Calculated properties

| Crystal | Case | Theory | Remark | Smallest-magnitude principal value of the ²⁷Al hyperfine tensor [MHz] | Intermediate-magnitude principal value of the ²⁷Al hyperfine tensor [MHz] | ²⁷Al principal hyperfine constant Aii (largest in magnitude) [MHz] |
|---|---|---|---|---|---|---|
| AlN | O_N–C_N pair, charge +1, spin 1/2, about C1 symmetry, nucleus: Al with 2 N at 1.86 to 1.87 Å, 1 C at 1.91 Å and 1 O at 1.96 Å, 1.91 Å from the atom with the most spin | HSE06 | the isotropic part lacks core polarization | -31.6 | -33.4 | -34.0 |